First-principles data

## Y$_6$AuAg$_5$ (P2/m, #10)
PET-OMat-S (machine-learned potential) results
VRH shear modulus G: 27.22 GPa
VRH Young's modulus: 71.86 GPa
ν$_{VRH}$: 0.320
longitudinal wave speed c$_L$ in a polycrystal: 3.748 km/s
shear sound speed (polycrystalline): 1.930 km/s
Debye temperature (elastic): 222.9 K